Computed values

Compound & Space group & Method & Result \\
\hline
InAlPBi & R3m & GGA-PBEsol & ρ$_{calc}$ 5.574 g/cc; average nearest-neighbor distance 2.506 Å; unit-cell edge length a 4.322 Å; unit-cell edge length c 21.09 Å; avg. NN distance at the Bi site (4 neighbors) 2.740 Å \\
mawbyite (As$_2$Fe$_2$H$_2$O$_{10}$Pb) & - & GGA-PBE & distance from arsenic to the closest atom in its first coordination shell 1.690 Å; maximum first-shell As–neighbour separation r$_{max}$ 1.773 Å \\